AM05 predicts that FeCo3 [P4/mmm] (+1% biaxial strain in the (100) plane) has a density of states within about 0.2 eV of the Fermi level of 1.114 states/eV per atom, a mean Fermi velocity of 2.949 10⁵ m/s, a spin polarisation near the Fermi level of -70.32 % and a largest spin moment on one atom of 2.601 μB.

r2SCAN gives mercury (Hg) [P6/mmm] (remark: doubtful) a density of states within about 0.2 eV of the Fermi level of 0.150 states/eV per atom.

TPSS gives ordered TiSi0.5Ge0.5 [Pmmm] a density of states within about 0.2 eV of the Fermi level of 0.589 states/eV per atom and a mean Fermi velocity of 3.752 10⁵ m/s.

PBEsol predicts that Ti3MoN2 [Imm2] (+3% uniaxial strain along [001], other dimensions held) has a density of states within about 0.2 eV of the Fermi level of 0.690 states/eV per atom, an energy relative to the unstrained cell of 8.853 meV/atom and a uniaxial stress, positive in tension of 7.869 GPa.

LAK gives La2FeAlO6 [P4/mmm] a density of states within about 0.2 eV of the Fermi level of 0.229 states/eV per atom, a spin polarisation near the Fermi level of -53.37 % and a largest spin moment on one atom of 2.284 μB.

PBE gives LuNbO2Se2 [P-4m2] (remark: doubtful) a density of states within about 0.2 eV of the Fermi level of 0.304 states/eV per atom.

PBEsol gives PbSiGe2 [Pmm2] (-0.8% uniaxial strain along [100]) a density of states within about 0.2 eV of the Fermi level of 0.080 states/eV per atom, an energy relative to the unstrained cell of 0.479 meV/atom and a uniaxial stress, positive in tension of -0.680 GPa.

r2SCAN gives fcc palladium a density of states within about 0.2 eV of the Fermi level of 2.136 states/eV per atom and a mean Fermi velocity of 2.833 10⁵ m/s.

PBE gives AgIn [P-3m1] (remark: doubtful: the k-mesh, or the interpolation on it, may be too coarse) a density of states within about 0.2 eV of the Fermi level of 0.411 states/eV per atom and a mean Fermi velocity of 8.654 10⁵ m/s.

PBEsol predicts that IrNi2Cu2 [I4/mmm] has a density of states within about 0.2 eV of the Fermi level of 1.413 states/eV per atom, a spin polarisation near the Fermi level of -49.24 % and a largest spin moment on one atom of 0.560 μB.

r2SCAN+rVV10 predicts that FeBN2 [P-6m2] has a density of states within about 0.2 eV of the Fermi level of 0.385 states/eV per atom and a mean Fermi velocity of 3.498 10⁵ m/s.

r2SCAN gives Sb2S2Te [I4/mmm] (at 2 GPa) (remark: doubtful) a density of states within about 0.2 eV of the Fermi level of 0.104 states/eV per atom.

LDA predicts that TiMoSe2Te2 [P-6m2] (+0.8% biaxial strain in the (0001) plane) has a density of states within about 0.2 eV of the Fermi level of 0.470 states/eV per atom.

rVV10 predicts that SnPtTe4 [P-3m1] has a density of states within about 0.2 eV of the Fermi level of 0.526 states/eV per atom.

PBEsol gives WTi3Si4 [Pmm2] (-0.5% uniaxial strain along [001]) (remark: doubtful: the average over energy may be far from the value at the Fermi level itself, and can even change the other way) a density of states within about 0.2 eV of the Fermi level of 0.493 states/eV per atom.

PBE+D3(BJ) predicts that VPt2Te6 [C2/m] has a density of states within about 0.2 eV of the Fermi level of 0.514 states/eV per atom, a spin polarisation near the Fermi level of 43.75 % and a largest spin moment on one atom of 1.795 μB.

PBEsol gives InAlBi2 [P3m1] (remark: doubtful) a density of states within about 0.2 eV of the Fermi level of 0.035 states/eV per atom.

optB88-vdW gives Zr2Nb3N5 [R-3m] (remark: doubtful) a density of states within about 0.2 eV of the Fermi level of 0.470 states/eV per atom.

r2SCAN+D3(BJ) predicts that AuAlTe2 [P3m1] (-2.4% biaxial strain in the (0001) plane) has a density of states within about 0.2 eV of the Fermi level of 0.230 states/eV per atom and a mean Fermi velocity of 3.311 10⁵ m/s.

WC predicts that delta-WN [P-6m2] has a density of states within about 0.2 eV of the Fermi level of 0.508 states/eV per atom and a mean Fermi velocity of 7.143 10⁵ m/s.

LDA gives a sheet of TiSe2 a density of states within about 0.2 eV of the Fermi level of 0.318 states/eV per atom.

PBEsol predicts that VZr2CN2 [P3m1] has a density of states within about 0.2 eV of the Fermi level of 0.416 states/eV per atom.

PBE+D2 predicts that RhCu [Pmma] has a density of states within about 0.2 eV of the Fermi level of 1.438 states/eV per atom, a mean Fermi velocity of 2.367 10⁵ m/s, a spin polarisation near the Fermi level of -6.02 % and a largest spin moment on one atom of 0.484 μB.

PBEsol predicts that ordered InSb0.8As0.2 [R3m] (+3% uniaxial strain along [0001], other dimensions held) has a density of states within about 0.2 eV of the Fermi level of 0.038 states/eV per atom, an energy relative to the unstrained cell of 7.396 meV/atom and a uniaxial stress, positive in tension of 2.350 GPa.

PBE+D3 predicts that Si2CGe [R3m] has a density of states within about 0.2 eV of the Fermi level of 0.094 states/eV per atom.

PBE predicts that CoAl3 [Pm-3m] (+3% uniaxial strain along [111], other dimensions held) has a density of states within about 0.2 eV of the Fermi level of 0.393 states/eV per atom, a mean Fermi velocity of 5.340 10⁵ m/s, an energy relative to the unstrained cell of 7.524 meV/atom and a uniaxial stress, positive in tension of 5.372 GPa.

PBEsol gives PtNiSi2 [Pmn21] (at 6 GPa) a density of states within about 0.2 eV of the Fermi level of 0.267 states/eV per atom.

PBE gives TiWN2 [R-3m] a density of states within about 0.2 eV of the Fermi level of 0.545 states/eV per atom.

PBE gives ordered Hf0.5Zr0.5C [R-3m] a density of states within about 0.2 eV of the Fermi level of 0.143 states/eV per atom.

rev-vdW-DF2 gives TaMoSe2Te2 [P-6m2] (+1.2% biaxial strain in the (0001) plane) a density of states within about 0.2 eV of the Fermi level of 0.711 states/eV per atom, an energy relative to the unstrained cell of 1.371 meV/atom and a mean in-plane stress, positive in tension of 1.343 GPa.

PBEsol gives TiZnGa2 [P4/mmm] (+1.5% uniaxial strain along [001], other dimensions held) a density of states within about 0.2 eV of the Fermi level of 0.312 states/eV per atom and a mean Fermi velocity of 6.282 10⁵ m/s.

r2SCAN gives ψ-Au3In2 (-1% biaxial strain in the (0001) plane) a density of states within about 0.2 eV of the Fermi level of 0.264 states/eV per atom and a mean in-plane stress, positive in tension of -1.611 GPa.